Computed values

- Cs$_{2}$Li$_{2}$Cd$_{2}$Te$_{3}$Se (C2, No. 5): GGA-PBEsol mean electronic dielectric constant ε$_{∞}$ 5.950, isotropically averaged refractive index n(λ → ∞) 2.439
- Ba$_{3}$Be$_{3}$As$_{2}$PH$_{3}$ (R3, No. 146): r²SCAN mean electronic dielectric constant ε$_{∞}$ 8.204, isotropically averaged refractive index n(λ → ∞) 2.864
- Ba3In2O6 (I4/mmm), +2% biaxial strain in the (110) plane, other dimensions held: r2SCAN+D3(BJ)-ATM mean electronic dielectric constant ε$_{∞}$ 4.255, isotropically averaged refractive index n(λ → ∞) 2.063
- CsBaSrO$_{6}$I (R3, No. 146): r²SCAN mean electronic dielectric constant ε$_{∞}$ 3.111, isotropically averaged refractive index n(λ → ∞) 1.764, birefringence (n$_{e}$ − n$_{o}$) -0.061
- AgBS$_{2}$ (C2/c, No. 15): GGA-PBEsol mean electronic dielectric constant ε$_{∞}$ 6.208, isotropically averaged refractive index n(λ → ∞) 2.492
- Cs$_{2}$Rb$_{2}$BeAsP (R3m, No. 160), (0001) in-plane biaxial strain of +2.25%, no out-of-plane cell relaxation: r²SCAN (remark: doubtful) mean electronic dielectric constant ε$_{∞}$ 4.317, isotropically averaged refractive index n(λ → ∞) 2.078
- Rb$_{2}$PdTe$_{2}$ (Immm, No. 71): SG4 (remark: doubtful) mean electronic dielectric constant ε$_{∞}$ 7.614, isotropically averaged refractive index n(λ → ∞) 2.759
- Na2LiS3 (Cm): AK13 mean electronic dielectric constant ε$_{∞}$ 2.980, isotropically averaged refractive index n(λ → ∞) 1.726
- Ga3AlPAs3 (Pmm2), +0.75% uniaxial strain along [010]: r2SCAN+D3(BJ) mean electronic dielectric constant ε$_{∞}$ 10.16, isotropically averaged refractive index n(λ → ∞) 3.188
- AgGaGeSe$_{4}$ (I$\bar{4}$, No. 82), [100] axis strained uniaxially by +1.2%: GGA-PBEsol (remark: doubtful) mean electronic dielectric constant ε$_{∞}$ 9.638, isotropically averaged refractive index n(λ → ∞) 3.104
- TaNb$_{3}$N$_{4}$O$_{4}$ (P1, No. 1): EV93 mean electronic dielectric constant ε$_{∞}$ 9.662, isotropically averaged refractive index n(λ → ∞) 3.108
- GaN (R3m), at 5 GPa: r2SCAN+D4 mean electronic dielectric constant ε$_{∞}$ 5.371, isotropically averaged refractive index n(λ → ∞) 2.317, birefringence (n$_{e}$ − n$_{o}$) 0.015 [measured: GaN (P63mc) at ambient pressure: electronic permittivity 5.3; GaN (wurtzite, P63mc) at ambient pressure: refractive index 2.29 (at 1240 nm)]